First-principles data

Within r²SCAN+rVV10, tetragonal C10H6Br4Cl2CoN2 (#117) is found to have a volume per atom of 13.9 Å^3/atom.
Within r²SCAN+U, triclinic VCaF6 (#2) is found to have a volume per atom of 15.0 Å^3/atom.